{"compound": "TiRu", "space_group": "Pm-3m", "system": "molybdenum on the ruthenium site, rich conditions defined by equilibrium with the elemental solids or by vacancy formation energies falling to zero, other intermetallic or compound phases disregarded", "method": "r2SCAN", "remark": "not checked against measurements", "dissolution energy of Mo from bulk Mo (Ru-rich) [eV]": 1.15, "dissolution energy of Mo from bulk Mo (Ti-rich) [eV]": -0.55}
{"compound": "uncovered (110) face of tungsten", "system": "surface W atom (bonded to 10 W, and to Br of the adsorbate; level with the adsorbate-free surface's top heavy atom; one of 2 alike) beside reacted HBr (split into Br (on W) and H (on W)), at a coverage of 0.88/nm²", "method": "r²SCAN+rVV10", "remark": "other products may be lower", "minimum W–W bond length [Å]": 2.68, "max. W-W bond distance [Å]": 3.20, "bond length between surface W and adsorbate Br [Å]": 2.72}
{"compound": "gaseous AlMe2(CF3)⁻", "system": "doublet, anion of: dimethyl(trifluoromethyl)aluminium", "method": "ωB97X-D3(BJ)", "distance from the Al centre to the nearest ligand C atom [Å]": 2.004, "largest Al–C separation between centre and ligand [Å]": 2.085, "narrowest C–Al–C angle [°]": 105, "largest ∠C–Al–C [°]": 113}
{"compound": "melt-quenched amorphous InGaZnO4 (quench rate 3 K/ps)", "system": "In atom (bonded to 6 O at 2.12 to 2.26 Å), melt-quench model no. 1, without defects", "method": "r²SCAN with semicore states", "remark": "such values missed their lab check, which had only other elements; a learned potential made the glass", "indium-115 quadrupolar coupling C_Q [MHz]": -145}
{"compound": "erbium-doped tetragonal ZrO2 (space group P42/nmc) with Er on 6.25% of its cation sites and compensating vacancies on 1.56% of its O sites", "system": "film constrained in plane to the (111) net of the polar phase, biaxially strained by -2%, own lowest-energy orientation, alloy modeled by one Zr30Er2O63 SQS", "method": "r²SCAN+rVV10", "effective coordination number of erbium": 7.7, "mean interatomic distance from Er to its bonded neighbors [Å]": 2.302, "effective coordination number of zirconium": 6.7, "mean interatomic distance from Zr to its bonded neighbors [Å]": 2.150, "effective coordination number of oxygen": 3.4, "mean interatomic distance from O to its bonded neighbors [Å]": 2.158}
{"compound": "the reaction Al(CH3CH(CH2)CH3)(Me-amd)* → Al(CH3CH(CH2)CH3)* + Me-amd* on Al-terminated θ-CuAl2(001)", "system": "Me-amd: N,N'-dimethylacetamidinate", "method": "harmonic transition-state theory on r²SCAN+rVV10//rev-vdW-DF2", "remark": "the same calculation in rev-vdW-DF2 missed its lab check on barriers; the saddle has no imaginary mode on a rigid slab; DFT didn't follow the whole path", "log10 k_fwd (s⁻¹) at 200 °C": 1.3, "log10 k_fwd (s⁻¹) at 300 °C": 3.4, "log10 k_fwd (s⁻¹) at 400 °C": 4.8, "log10 of the reverse rate constant in s⁻¹ at 300 °C, per site at unit coverages": 5.1}
{"compound": "bare RuAl (110) substrate", "system": "C atom (in C14H17Ru; bonded to 3 C and Ru; one of 2 alike) of reacted Ru(EtCp)2 (split into C14H17Ru (on Al and Ru) and H (on Ru)), at a coverage of 1.00/nm²", "method": "PBEsol ΔSCF on r²SCAN+rVV10 geometries", "remark": "not checked against measurements; other products may be lower", "core-level C 1s binding-energy shift (relative to C bonded to 3 C and Ru in gaseous Ru(EtCp)2, after adding the adsorbate-free surface's work function) [eV]": -0.52}
{"compound": "Si(100)-(2×1), with one H on each dimer atom", "system": "inhibitor layer of 3-hexyne (bound by hexyne + H* → C6H11*), 1.18 nm² cell", "method": "r²SCAN+rVV10", "remark": "this method missed its lab check on layers' densities and losses; this layer may not form", "stepwise reaction energy per added molecule for a coverage increase from 0 to 0.8 molecules/nm² [eV]": -2.11, "stepwise reaction energy per added molecule for a coverage increase from 0.8 to 1.7 molecules/nm² [eV]": -2.22, "stepwise reaction energy per added molecule for a coverage increase from 1.7 to 2.5 molecules/nm² [eV]": -2.22, "stepwise reaction energy per added molecule for a coverage increase from 2.5 to 3.4 molecules/nm² [eV]": -1.89, "stepwise reaction energy per added molecule for a coverage increase from 3.4 to 4.2 molecules/nm² [eV]": -0.45}
{"compound": "interstitial O in an amorphous SiO2 stack with Ru(0001) electrodes on both sides and 1.1 extra O per nm²", "system": "1.1 Å from the outermost electrode layer at interface 2, areal density 10.5×10¹³ cm⁻²", "method": "LAK", "remark": "one site in one model; not checked against measurements", "defect formation energy, EF set by the metal electrode, μ from the total energy of the O2 molecule [eV]": -2.87}
{"compound": "O2/a-HfO2 with 6.7 surface OH groups per nm²", "system": "intact molecule, surface coverage 0.84 nm^-2", "method": "r²SCAN+rVV10", "remark": "one small patch, and a learned potential made the glass", "Bader net charge on the adsorbed molecule or its fragments [e]": -0.03, "vacuum level shift ΔE_vac due to adsorption [eV]": -0.03, "absolute Hirshfeld spin moment of the adsorbate [μ_B]": 1.95}
{"compound": "gas-phase electron-impact dissociative ionization e + Rh(SiH3)(CO) → Rh(CO)⁺ + SiH3 + 2e", "method": "PBE0-D3(BJ)//ωB97X-D3(BJ)", "remark": "not checked against measurements", "Eth (thermochemical, 0 K) [eV]": 10.61}
{"compound": "In2O3 (cubic, Ia-3) with 6.25% Sn occupancy of the In sublattice (1.9×10²¹ cm⁻³)", "system": "periodically repeated neutral dopants, site with 6 O neighbors and point symmetry -3, r2SCAN lattice constants of the pristine host, no SOC", "method": "r2SCAN", "remark": "the same calculation in HSE06 missed its lab check; another form is close in energy, and other methods may prefer it", "rigid-band blue shift of the absorption edge of the undoped host at the same electron density [eV]": 1.716, "Drude effective mass of the dopant-free host with as many conduction electrons, modelled with rigid bands [m₀]": 0.463, "ħω_p (unscreened, undoped host in the RBA, equal electron density) [eV]": 2.38}